Computed values

Formula & Space group & Theory & Result \\
\hline
Sr3Zn8Al3 & Immm & r2SCAN & per-atom electron population of the occupied Zn(3d) states 10; mean energy of the filled zinc 3d states measured from the Fermi level -7.53 eV; per-atom electron population of the occupied Al(3p) states 3.1; mean energy of the filled aluminum 3p states measured from the Fermi level -2.90 eV \\
Y(TeO3)F & P2_1/m & r2SCAN & per-atom electron population of the occupied Y(4d) states 1.1; VBM-referenced center of mass of the occupied Y 4d partial DOS -3.32 eV; per-atom electron population of the occupied Te(5s) states 1.3; VBM-referenced center of mass of the occupied Te 5s partial DOS -7.83 eV; per-atom electron population of the occupied Te(5p) states 1.9; VBM-referenced center of mass of the occupied Te 5p partial DOS -3.88 eV \\